r²SCAN on HSE06 geometries gives the Mg_{Hf} defect in orthorhombic hafnium oxide (HfO₂) [Pca2₁] (charge -1, spin 1/2, about C1 symmetry, nucleus: Hf with 7 O at 2.02 to 2.24 Å, 2.24 Å from the atom with the most spin) (remark: this charge is never the stable one; the electron may be partly the host's own; the isotropic part lacks core polarization) a ¹⁷⁷Hf isotropic hyperfine parameter a_iso of -15.8 MHz and an axial part (A∥ − A_iso)/2 of the ¹⁷⁷Hf hyperfine tensor of 0.27 MHz.